First-principles data

Task: estimate the DFT-PBEsol result for B at the Σ11 (113)[1-10] symmetric tilt grain boundary in fcc Cu (one solute atom per 0.85 nm²) (remark: only its sign in r2SCAN was checked against measurements).
Answer: Rice-Wang change in the work of separation per solute atom (negative if embrittling) (solute left where the cleavage finds it) 0.42 eV

Task: estimate the PBEsol + a Boltzmann size-effect model result for B19 MoRh ((011)-oriented single crystal, current direction [100], completely diffuse boundary scattering at the surfaces) (remark: not checked against measurements; its bulk resistivity comes from a calculation that missed its lab check; the lattice has imaginary phonons at 295 K in one or more functionals).
Answer: thin-film resistivity at 295 K (5 nm thick) 16.7 μΩ cm, thin-film resistivity at 295 K (10 nm thick) 14.1 μΩ cm and thin-film resistivity at 295 K (20 nm thick) 12.7 μΩ cm

Task: estimate the rev-vdW-DF2//r2SCAN+rVV10 result for the reaction BH3(g) + H* → BH2* + H2(g) (exchange with a surface group; the two bonds swap partners) at a surface Si atom at a step's edge on H-covered Si(001)-2×1 with unrebonded SB steps (4.73 nm² cell) (remark: not checked against measurements).
Answer: adsorption energy before reaction (negative if bound) -0.79 eV, reaction energy (from the separated reactants to the separated products) -0.14 eV, reaction energy (from the separated reactants to the adsorbed products, before desorption) -0.17 eV and desorption energy of the gaseous product 0.04 eV

Q: What does ωB97X-D3(BJ) give for gaseous NbO(NH2)2 (name: diamidooxoniobium)?
A: The Nb-O distance is 1.696 Å, the Nb-N distance (center to ligand) is 1.991 Å, the N-Nb-N angle is 128 degrees and the N-Nb-O angle is 116 degrees.

Task: estimate the transition-state theory with Eckart tunneling on ωB97M-V//ωB97X-D3(BJ) result for the gas-phase ligand exchange TaI5 + Si2H6 → TaHI4 + SiH3SiH2I (remark: not checked against measurements).
Answer: log10 of the reaction probability per collision (100 °C, high-pressure limit) -13.5, log10 of the reaction probability per collision (200 °C, high-pressure limit) -11.8, log10 of the reaction probability per collision (300 °C, high-pressure limit) -10.7 and log10 of the reaction probability per collision (400 °C, high-pressure limit) -9.9

Task: estimate the RPBE result for the hcp Ru(0001) / L12 Al3Zr(111) junction (written bottom/top, 13:3 surface unit cells matched, mismatch strain up to 1.3%, each crystal twisted by 16° from the previous one (close-packed rows)) (remark: the same calculation in r2SCAN missed its lab check; an idealized interface).
Answer: work of adhesion (between the lower Ru and the upper Al3Zr) 3.16 J/m²

Q: What does ωB97M-V//ωB97X-D3(BJ) give for Cl⁻ production by DEA to gas-phase WCl₂Br₂ with WClBr₂ as the neutral fragment (remark: not checked against measurements)?
A: The thermochemical threshold energy at 0 K is 0.24 eV.

Task: estimate the ωB97M(2)//PBE0-D3(BJ) result for the gas-phase reaction MoOBr3 → MoBr3 + O (remark: not checked against measurements).
Answer: reaction enthalpy at 298 K 619.0 kJ/mol

Task: estimate the HSE06 on r2SCAN geometries result for an H on metal at an O vacancy holding one H (charge +1) in non-crystalline In–Ga–Zn oxide with [In]:[Ga]:[Zn] = 1:1:4 (remark: such values missed their lab check, which had only other elements; a learned potential made the glass; some sites include a lasting rearrangement of the glass).
Answer: size of the quadrupole coupling C_Q of ²H (mean over 12 sites) 0.052 MHz, size of the quadrupole coupling C_Q of ²H (lowest of 12 sites) 0.037 MHz, size of the quadrupole coupling C_Q of ²H (highest of 12 sites) 0.098 MHz and scatter (1σ) of the size of the quadrupole coupling C_Q of ²H (over 12 sites) 0.017 MHz

Task: estimate the rev-vdW-DF2//PBE0-D3(BJ) result for the gas-phase reaction Ir(EtCp)(cod) → IrH(cod) + cyclo[C(CHCH3)CHCHCHCH] (cod: 1,5-cyclooctadiene) (remark: the same calculation in ωB97M-V missed its lab check on main-group barriers; the saddle lies below the separated products).
Answer: activation enthalpy at 298 K (one step) 280.8 kJ/mol

Q: What does r2SCAN molecular dynamics give for one impact of a neutral 6.8 eV Xe atom on clean Pt(111) (target at 0 K, bombarded at 45° to the normal, line of incidence 1.34 and 1.03 Å from two Pt atoms in the top surface plane, depth zero at the highest host atom, negative on the vacuum side) (remark: one trajectory, not a mean)?
A: The gain in potential energy (at 133.1 fs) is 2.92 eV, the gain in potential energy (at 193.1 fs) is 2.17 eV, the gain in potential energy (at 250.3 fs) is 2.17 eV, the gain in potential energy (at 278.4 fs) is 1.92 eV, the gain in potential energy (at 335.1 fs) is 1.18 eV and the gain in potential energy (at 376.2 fs) is 0.85 eV.

Task: estimate the rev-vdW-DF2 result for AlHF2 adsorbed on Al/Rh-terminated RhAl(110).
Answer: shortest bond from adsorbate Al to surface Rh 2.48 Å, shortest bond from adsorbate Al to surface Al 2.73 Å, shortest bond from adsorbate F to surface Al 1.93 Å, shortest bond from adsorbate H to surface Rh 1.65 Å, longest Al-F bond length within the adsorbate 1.81 Å and Al-H bond length within the adsorbate 2.01 Å

Task: estimate the ωB97M-V//ωB97X-D3(BJ) result for the loss of PH₃ from GaH₃(PH₃) to give GaH₃ in the gas phase (remark: not checked against measurements).
Answer: bond dissociation energy at 0 K 0.43 eV

Task: estimate the transition-state theory on HSE06-D3(BJ)//r2SCAN+rVV10 result for the reaction O-H* + Si(nPr)Cl3 → O-Si(nPr)Cl2* + HCl (Si(nPr)Cl3 = trichloro(propyl)silane) on non-crystalline SiO₂ with 4.1 surface OH groups per square nanometer (1.45 nm² supercell, gas pressure 10 Pa) (remark: r2SCAN+rVV10 missed its lab check on sticking probabilities; one patch of a glass that a learned potential made; the slab has a lower form).
Answer: Arrhenius activation energy of the reaction from the adsorbed state (250 °C) 1.37 eV, log10 of the rate constant of the reaction from the adsorbed state in s⁻¹ (250 °C) -1.8, log10 of the reverse rate constant in s⁻¹ (250 °C) -3.2 and log10 of the reaction probability per collision (250 °C) -11.1

Q: What does DFT-r2SCAN give for an O atom (bonded to 1 In and 3 Zn; 3.10 Å from the defect) at an O vacancy (charge 0; the missing O was bonded to 1 In, 1 Ga and 2 Zn; nearest metals Ga at 1.7 Å, In at 1.9 Å, Zn at 2.4 Å, Zn at 2.9 Å and Zn at 2.9 Å) in non-crystalline In–Ga–Zn oxide with [In]:[Ga]:[Zn] = 3:1:2 (remark: such values missed their lab check; a learned potential made the glass; includes a lasting rearrangement of the glass)?
A: The quadrupole coupling C_Q of ¹⁷O is -2.02 MHz and the field-gradient asymmetry η is 0.60.

Q: What does binary-encounter-Bethe (BEB) theory on Hartree-Fock orbitals with an ωB97M-V threshold give for gaseous SnH3Ph (name: trihydrido(phenyl)tin) (remark: not checked against measurements)?
A: The peak total electron-impact ionization cross section is 17.4 Å² and the electron energy at the peak of the ionization cross section is 68 eV.

Task: estimate the CCSD(T)//ωB97X-D3(BJ) result for fragmentation of a free BaBr molecule into atomic barium and the Br⁻ anion upon electron capture (remark: not checked against measurements).
Answer: thermochemical threshold energy at 0 K 0.66 eV

Task: estimate the LC-ωPBE-D3(BJ)/SMD//B3LYP-D4 result for neutral aqueous hydrolysis of the Si–N linkage in a Si(OSiH₃)(NH₂)₂-NHSiH₃ cluster representing silicon oxynitride (associative pathway in pure water, 3 extra explicit H2O) (remark: this method missed its lab check).
Answer: Gibbs energy of the reactant complex relative to the separated reactants (25 °C) 15.2 kJ/mol, Gibbs energy of the first transition state relative to the separated reactants (Si-O forms, 25 °C) 79.4 kJ/mol, Gibbs energy of the first intermediate relative to the separated reactants (adduct, 25 °C) -14.0 kJ/mol, Gibbs energy of the second intermediate relative to the separated reactants (adduct, 25 °C) 31.3 kJ/mol, Gibbs energy of the third intermediate relative to the separated reactants (adduct, 25 °C) 4.3 kJ/mol and Gibbs energy of the fourth transition state relative to the separated reactants (Si-N breaks, 25 °C) 12.6 kJ/mol

Q: What does HSE06 on r2SCAN geometries give for an O atom (neighbours Ga at 1.82 Å (which has 3 O), Ga at 1.86 Å (5 O), In at 2.11 Å (6 O); 3.04 Å from the defect) at an O vacancy (charge +1; the missing O was bonded to 1 Ga and 2 Zn; nearest metals Ga at 1.8 Å, Zn at 2.0 Å, Zn at 2.3 Å, Ga at 3.2 Å and Ga at 3.5 Å) in non-crystalline In–Ga–Zn oxide with [In]:[Ga]:[Zn] = 1:4:1 (remark: not checked against measurements; a learned potential made the glass; this form is never the stable one in HSE06)?
A: The isotropic ¹⁷O hyperfine coupling is -45.4 MHz, the principal ¹⁷O hyperfine value (smallest in size) is -38.9 MHz, the principal ¹⁷O hyperfine value (middle in size) is -39.4 MHz and the principal ¹⁷O hyperfine value (largest in size) is -58.0 MHz.

Task: estimate the PBE0-D3(BJ)//ωB97X-D3(BJ) result for the gas-phase silylation RuCp2 + SiH4 → Ru(SiH3)Cp + CpH (remark: not checked against measurements).
Answer: transition-state enthalpy at 298 K (relative to the separated reactants, singlet path, step 2 of 2) 141.5 kJ/mol

Task: estimate the rev-vdW-DF2 result for the band of the umbrella of CH3 bonded to N (mixed with the antisymmetric deformation of CH3 bonded to N; 7 modes per cell) at the reacting site after the step Hf(NMe2)4 → Hf(NMe2)3* + NMe2* on clean Ru(0001) (cell area 1.0 nm²) (remark: not checked against measurements; the product may have lower forms).
Answer: infrared intensity (per cell, field normal to the surface) 2.3 km/mol

Q: What does ωB97M-V/SMD//B3LYP-D4 with no outer waters and a literature proton hydration energy give for the aqueous equilibrium [Ge(C6H4O2)(OH)2(H2O)] ⇌ [Ge(C6H4O2)(OH)3]⁻ + H⁺ (ligand, in any protonation state: catecholate) (remark: this method missed its lab check; the method's mean absolute error on like measurements is 4.1 log units)?
A: The pKa at 25 °C is -0.2 and the standard Gibbs energy of reaction at 25 °C is -1.1 kJ/mol.

Task: estimate the DFT-r2SCAN result for oxygen at an interstitial site (Oᵢ) in RuAl in Pm3̄m, #221 (lowest-energy site, O coordinated by 2 Al and 4 Ru, O from H₂O with H₂ as by-product) (remark: not checked against measurements).
Answer: solution energy (without zero-point energy) 1.50 eV and solution energy (with zero-point energy) 1.28 eV

Q: What does r2SCAN+rVV10 give for a free-standing (101) film of 6 cation layers cut from tetragonal (P42/nmc) HfO2 (indexed on a 3.6 × 3.6 × 5.2 Å cell, bare, doped with 2 Sm for Hf and 1 O vacancy per 45 Å² cell, dopants in the outermost cation layer) (remark: not checked against measurements; the doped film is only metastable)?
A: The mean effective coordination number of Sm is 6.45, the mean bond length of Sm is 2.377 Å, the mean Bader charge of Sm is 2.16 e, the shortest distance from Sm to Sm is 3.52 Å, the shortest distance from Sm to O vacancy is 4.06 Å and the mean change in the bond vectors far from the dopants is 0.02 Å.

Q: What does RPA@PBEsol//r2SCAN+rVV10 give for H2S adsorbed on bare α-Al2O3(0001) (coverage 0.73 per nm², intact) (remark: at best metastable, as a reacted form is lower in r2SCAN+rVV10)?
A: The adsorption energy (negative if bound) is -0.82 eV.

Q: What does HSE06 on r2SCAN geometries give for an O atom (bonded to 3 Ga; 2.70 Å from the defect) at interstitial H (charge -1; as H on metal; nearest metals Ga at 1.5 Å, Ga at 2.5 Å, In at 2.5 Å, Ga at 3.0 Å and Ga at 3.2 Å) in amorphous In-Ga oxide (In:Ga = 1:5) (remark: such values missed their lab check; a learned potential made the glass; usually not the lowest form at this charge; includes a lasting rearrangement of the glass)?
A: The quadrupole coupling C_Q of ¹⁷O is 4.20 MHz.

Task: estimate the DFT-r2SCAN result for an O atom (bonded to 2 Ga and 1 Zn; 2.95 Å from the defect) at an O vacancy holding one H (charge -1; as H on metal; the missing O was bonded to 1 In, 1 Ga and 1 Zn; nearest metals Zn at 1.8 Å, In at 2.3 Å, Ga at 2.8 Å, Zn at 3.2 Å and Ga at 3.5 Å) in non-crystalline In–Ga–Zn oxide with [In]:[Ga]:[Zn] = 1:3:2 (remark: not checked against measurements; a learned potential made the glass; metals trap two of the electrons, and in HSE06 such forms are almost never as stable as charge +1; includes a lasting rearrangement of the glass; without the cell's charged background, about 0.2 eV higher per unit of positive charge; with the core hole its sign may differ).
Answer: initial-state O 1s binding-energy shift (relative to its element's mean in the defect-free film) 0.32 eV and initial-state O 1s binding-energy shift (relative to the same atom without the defect) -0.25 eV

Task: estimate the ωB97X-D3(BJ) result for gaseous Mo(NH2NH)(OH)Cl4.
Answer: dipole moment 4.06 D

Q: What does TASK on r2SCAN+rVV10 geometries give for (001)-oriented polar orthorhombic Hf₀.₅Zr₀.₅O₂ (space group Pca2_1) between short-circuited (110)-oriented tungsten electrodes (8 cation planes thick, ordered alloy, bcc W strained to fit the film, abrupt single-domain model, polarization counted from cubic fluorite, with 1/2 F added for each outermost cation at its top interface, at the bottom electrode) (remark: the same calculation in r2SCAN+rVV10 missed its lab check; includes any change in the interface's bonding)?
A: The change in the electron barrier on polarization switching (pointing away from the electrode minus toward it) is -0.22 eV.

Q: What does ωB97M-V//ωB97X-D3(BJ) give for gaseous CrBr4 (name: chromium tetrabromide) (remark: not checked against measurements; unsure, as CCSD(T) disagrees; a ground state's spin is unsure)?
A: The adiabatic ionization energy is 10.07 eV.

Task: estimate the r2SCAN+rVV10 result for substitutional barium on the indium site (Ba_In) in cubic InP in F4̄3m, #216.
Answer: unpaired electrons (charge +1) 0.0, unpaired electrons (charge 0) 1, unpaired electrons (charge -1) 0.0 and local moment on the Ba atom (charge 0, in its PAW sphere) 0.04 μB

Q: What does r2SCAN+rVV10 give for the reaction SiH2* → SiH* + H* (decomposition of an adsorbed fragment; the group's H moves to a surface Si atom that is two bonds from its site) bridging the two atoms of one dimer (Si and Si) on otherwise clean Si(001)-2×1, with one Ge atom just under the site (2.36 nm² cell) (remark: the path was followed in a higher electronic state)?
A: The length of the new H-Si bond in the product is 1.49 Å.